First-principles data

polar orthorhombic HfO2 (space group Pca2_1) with 6.25% of the cations replaced by La and 3.12% by Mo, cell and ions relaxed to zero stress, single Hf29La2MoO64 SQS cell
functional: DFT (LDA)
remark: not checked against measurements
average ion-clamped dielectric constant ε_∞: 5.32